Simulation summary

gaseous TiMe4, name: tetramethyltitanium / PBE0-D3(BJ)//ωB97X-D3(BJ) (remark: not checked against measurements) / VIE 9.20 eV / adiabatic ionisation energy to the rearranged cation 7.00 eV / vertical EA 0.13 eV / EA_ad 0.65 eV / anion VDE 1.01 eV
(01-12) InF3, ligand transfer F* + SiCl4 → Cl* + SiFCl3, which hands Cl to a top In atom (originally bonded to 6 F), surface unit cell of 1.17 nm² / r2SCAN+rVV10 (remark: this method missed its lab check on barriers) / activation energy from the adsorbed state 0.34 eV / transition-state energy relative to the separated reactants -0.13 eV / ETS − E_products(ads) 0.93 eV / max_(i<j) (Ej − Ei) along the reaction path, including desorption 0.34 eV
Si27C18O45H54 model of porous organosilicate glass (SiCOH) with two methyls for every three silicon atoms, one CH4 molecule, lowest-energy site in one cell, centered 2.55 Å from the nearest atom of the pristine glass, shortest H–H contact 2.34 Å / rev-vdW-DF2 on r2SCAN+rVV10 geometries (remark: not checked against measurements; the glass is a bond-switching model) / solution energy E_sol (gas-phase reference, negative = bound) -0.19 eV
gas-phase ion-pair process e⁻ + RhCl(NH2) → RhCl⁺ + NH2⁻ + e⁻ / r2SCAN-D4//ωB97X-D3(BJ) (remark: not checked against measurements; a ground state's spin is unsure) / thermodynamic threshold (T = 0 K) 10.84 eV
gas-phase negative ion formation via e⁻ + GeCl3Br → GeCl2Br + Cl⁻ / CCSD(T)//ωB97X-D3(BJ) (remark: not checked against measurements) / thermodynamic threshold (T = 0 K) 0.26 eV
Sr–Sn pair (neutral atoms, isolated), lowest electronic state found, classical scattering, repulsive part of the potential, vs. center-of-mass energy / scalar-relativistic r2SCAN (remark: not checked against measurements) / momentum-transport cross section for collisions at 100 eV 5.40 Å² / momentum-transport cross section for collisions at 300 eV 3.31 Å² / momentum-transport cross section for collisions at 1000 eV 1.83 Å² / momentum-transport cross section for collisions at 3000 eV 0.966 Å²
gaseous ZnMe(hmds)⁺, doublet, cation of: (bis(trimethylsilyl)amido)(methyl)zinc / ωB97X-D3(BJ) / center-to-ligand Zn-C separation 1.915 Å / r(Zn-N) 1.918 Å / angle between the Zn–C and Zn–N bonds 180 deg
amorphous WO3 with 4.1 OH per nm² (a model of tungsten's native oxide), carrying the product of Mo(CO)6 → Mo(CO)5* + CO, reaction Mo(CO)5* + H2 → Mo(CO)5(H2) (which leaves the surface), lateral cell area 1.46 nm², under 10 Pa of gas / transition-state theory on HSE06-D3(BJ)//r2SCAN+rVV10 (remark: not checked against measurements; one patch of a glass that a learned potential made; the precursor's own reaction is doubtful) / kB T² d ln k/dT for the reaction from the adsorbed state at 250 °C 0.53 eV / base-10 logarithm of the unimolecular rate constant from the adsorbed state in s⁻¹ at 250 °C 6.5 / log10 of the rate constant of the reverse reaction in s⁻¹ at 250 °C 9.4 / log10 of the rate coefficient for desorption of the gaseous product in s⁻¹ at 250 °C 11.9 / log10 of the reactive sticking coefficient at 250 °C -5.9
tBuOH adsorbed on bare NiSi(010), in the setting Pnma, whose b is the shortest axis, 0.89 intact molecules per nm² / rev-vdW-DF2 (remark: not checked against measurements; the thin slab distorts; the surface is metastable, as it has a lower form) / binding energy to the surface (negative if bound) -1.10 eV
a 3-atom Ti cluster on bare θ-TaN(0001), ending in Ta, lowest form found, unreacted with the surface / RPBE (remark: the same calculation in r2SCAN+rVV10 missed its lab check) / per-atom dissociation energy of the supported cluster into isolated adatoms 0.08 eV / adatom detachment energy (one atom, final state an isolated adatom) 0.40 eV / E_form per atom (vs. bulk metal) -0.13 eV / average energy per atom needed to remove all atoms of the cluster from the surface to vacuum as free atoms 4.94 eV
*CHCHCHCHCHCHCCH → *CHCHCHCHCHCHCC + *H over Cu(111) / optB88-vdW//rev-vdW-DF2 (remark: not checked against measurements) / reaction energy with each species adsorbed separately 0.27 eV
the gas-phase ion-pair formation e⁻ + Hf(MeCp)Me(OMe) → Hf(MeCp)Me⁺ + OCH3⁻ + e⁻ / PBE0-D3(BJ)//ωB97X-D3(BJ) (remark: not checked against measurements) / thermodynamic threshold (T = 0 K) 9.53 eV
Si0.5Ge0.5(100), with OH on each dimer's Si and H on its Ge, on alternate sides of the row, band of the bend of OH bonded to Si (mixed with the motion of the slab's own bonds; Si-O stretch of OH bonded to Si; 3 modes per cell), 1.2 nm² supercell / r2SCAN+rVV10 (remark: one random arrangement of the alloy) / fraction of the band's vibrational character from the assigned motion 44 %
phosphosilicate glass with one P to eight Si (modelled as Si32P4O74), reaction Si-O + HCl → Si-Cl + H-O of one molecule with one Si-O bond, at one 1.62 Å bond picked as typical, with the attacked Si bonded to 4 O, and the leaving O to 2 Si at an angle of 141° to the bond / r2SCAN+rVV10 (remark: the glass is a bond-switching model; other bonds change too; the highest of 2 saddles; rough, as the saddle's unstable mode wasn't resolved) / ΔZPE‡ relative to the separated gas molecule and glass host 0.07 eV
a-InGaO (In:Ga = 1:5), O atom (bonded to 2 Ga; to 3 Ga without the defect; 2.45 Å from the defect) at interstitial H (charge -1; as H on metal; nearest metals Ga at 1.6 Å, Ga at 2.0 Å, Ga at 2.4 Å, In at 3.1 Å and Ga at 3.2 Å) / r²SCAN (remark: such values missed their lab check; a learned potential made the glass; usually not the lowest form at this charge) / electric quadrupole coupling constant C_Q of the O-17 nucleus -6.33 MHz / electric field gradient asymmetry parameter 0.49
(100) HfF4, reaction HfCl3* + F* → Hf vacancy + HfFCl3(g) at a top Hf atom (originally bonded to 6 F), surface unit cell of 1.52 nm² / rev-vdW-DF2//r2SCAN+rVV10 (remark: not checked against measurements; a state may be metastable) / desorption energy of the etching product 2.08 eV